Computed values

Calculations on In diffusing by the vacancy mechanism in Ti5Si3 (No. 193) (on the Ti sublattice, in a pair with one Ti vacancy) with PBEsol on r2SCAN geometries (remark: not checked against measurements; an upper bound; activation energies built on it missed their lab check) yield an E_m along [001] of 2.71 eV, an upper bound on the migration barrier for three-dimensional diffusion of 3.68 eV and a highest transition-state energy among the impurity hops, referenced to the ground-state impurity–vacancy complex of 1.09 eV.
With RPBE//rev-vdW-DF2, we obtain for Ir(acac)(CO)2 adsorbed on Ir(211) precovered with 5.5 H per nm² (1.82 nm² cell, acac: acetylacetonate) (remark: the same calculation in rev-vdW-DF2 missed its lab check on clean surfaces; an adsorbed state may be short-lived) an adsorption energy ΔE_ads (exothermic negative) of -0.40 eV and an adsorption energy difference from the bare surface (positive if weaker) of 1.58 eV.
With RPBE on r2SCAN geometries, we obtain for Pd migration by the vacancy mechanism in Nb4N3 (I4/mmm) (on Nb's site, paired with a vacancy of Nb) (remark: not checked against measurements; activation energies built on it missed their lab check) an E_m in the (001) plane of 3.35 eV, an upper bound on the migration barrier for three-dimensional diffusion of 3.77 eV and a highest transition-state energy among the impurity hops, referenced to the ground-state impurity–vacancy complex of 1.63 eV.
With BEEF-vdW on rescaled rev-vdW-DF2 geometries, we obtain for one Pd atom in Ta(110) (substitutional site, top surface layer) (remark: the same calculation in rev-vdW-DF2 missed its lab check on pure metals) an E_sub (Pd replacing Ta, solid Pd and Ta as references) of -1.12 eV and an energy change on moving the impurity to this site from an equivalent site 4.6 Å below the surface of -0.50 eV.
With HISS, we obtain for P at the Al position (P_Al) in AlN (N↑ − N↓ equivalent to 0 μB at q = +2 and 1 μB at q = +1) (remark: one charge is never the lowest (negative U)) a mass-weighted structural difference ΔQ = (Σ m_i ΔR_i²)^½ between charge states +2 and +1 of 1.92 amu^½ Å and a maximum atomic displacement between charge states +2 and +1 of 0.25 angstrom.
Calculations on C on O's site next to Lu on Hf's site in monoclinic HfO2 (P21/c) (in its lowest form at each charge) with HSE06 (remark: its two charges lie on unlike sites or axes; not checked against measurements) yield a (+3/+2) thermodynamic transition level above the valence band edge of 2.68 eV, a dε(+3/+2)/dP, referenced to the VBM of -41 meV/GPa and a pressure coefficient of the depth of the (+3/+2) charge transition level below the conduction band edge of 42 meV/GPa.
With rev-vdW-DF2 with HSE06 band edges, we obtain for Bi at the Se position (Bi_Se) in monoclinic As2Se3 (Wyckoff 4e, CN = 2 (As), ⟨d⟩ = 2.45 Å, μ = μ(pure element) for each species) (remark: not converged with the cell's size; not checked against measurements) a defect formation energy at mid-gap of 0.96 eV and a most stable charge state with the Fermi level at midgap of 0.00 e.
Calculations on the reaction AsHC(CH3)3* → AsH* + H* + CH2C(CH3)2(g) (β-hydride elimination; the group's β H atom goes to a surface Ga atom that is two bonds from its site) at a threefold atom at the trench's edge and the dimer atom that it bears (Ga-AsHC(CH3)3 and As-H) on otherwise clean GaAs(001)-β2(2×4) (2.55 nm² cell) with rev-vdW-DF2//r2SCAN+rVV10 (remark: not checked against measurements; the reference surface relaxed to a lower form) yield an E_rxn to fully separated products of 1.88 eV, a reaction energy with products still adsorbed of 1.44 eV and a desorption energy of the gaseous product of 0.44 eV.
Calculations on the aqueous cleavage of the W-O bond of WO2(OH)-OWO2OH (a cluster model of WO3) by H3PO4 (1 further explicit water, etchant at 1 mol/L, a path on which the metal first binds the new group) with ωB97M-V/C-PCM//B3LYP-D4 (remark: this method missed its lab check; includes the metal's uptake of water; the metal may hold too few waters; forms with a further bridge, which can be much lower, were left out) yield a complexation free energy at 25 °C (reactant complex minus separated reactants) of -15.7 kJ/mol, a ΔG_TS1 relative to the sum of the isolated reactants (W–O bond making, T = 25 °C) of -31.9 kJ/mol, a free energy of intermediate 1 (bond not yet cleaved, new ligand other than water bound to the metal) at 25 °C with respect to the separated reactants of -42.2 kJ/mol, a G(TS2) − ΣG(isolated reactants) for the W–O bond-forming step at 25 °C of -43.5 kJ/mol, a G_rel of intermediate 2 after coordination of a new non-water ligand to the metal and before bond cleavage (25 °C, reference: separated reactants) of -51.8 kJ/mol and a relative Gibbs energy of TS3 (W-O scission, 25 °C, separated reactants = 0) of -24.0 kJ/mol.
Calculations on Ti at the Mo site of a free-standing 2H-phase Janus MoSSe monolayer with HSE06 (remark: such sites, shapes and spins missed their lab check) yield a nearest-neighbor distance of the Ti atom (to S) in the +1 charge state of 2.39 angstrom, a Bader charge on Ti (q = +1) of 1.69 e, a nearest-neighbor distance of the Ti atom (to S) in the 0 charge state of 2.39 angstrom, a Bader charge on Ti (q = 0) of 1.68 e, a net spin magnetic moment (q = -1) of 1 μ_B and a nearest-neighbor distance of the Ti atom (to S) in the -1 charge state of 2.37 angstrom.
With DD-r2SCAN, we obtain for the Al–Hf complex (Al_Y–Hf_Y) in bixbyite Y2O3 (most stable configuration of each charge state) (remark: not checked against measurements) a lowest principal value of the elastic dipole tensor for q = -1, E_F = E_VBM (positive = expansive) of -9.1 eV, a middle of the three eigenvalues of the elastic dipole P, charge state q = -1, Fermi level pinned at the VBM, P > 0 for expansion of 2.1 eV and a P_1 in the -1 charge state for E_F = E_v (elastic dipole principal values ordered P_1 ≥ P_2 ≥ P_3, positive for dilatation of the crystal) of 3.6 eV.
With binary-encounter-Bethe (BEB) theory on G0W0 levels//ωB97X-D3(BJ), we obtain for gaseous SnH2(PMe3) (name: dihydrido(trimethylphosphine)tin) (remark: this method missed its lab check) a maximum total electron ionization cross section σ_max of 19.5 Å².